First-principles data

Formula & Case & Method & Remark & Infrared intensity (per cell, summed over both in-plane directions) [km/mol] \\
\hline
α-cristobalite SiO2(101) with 4.9 single silanols per nm² & band of the bend of OH bonded to Si (the 2nd highest in wavenumber of 4 such; one mode per cell) at the reacting site after the step O-H* + Si(nPr)(OMe)3 → O-Si(nPr)(OMe)2* + MeOH, 1.6 nm² cell & DFT-PBEsol & not checked against measurements; the product may have lower forms; rough, from few k-points & 73 \\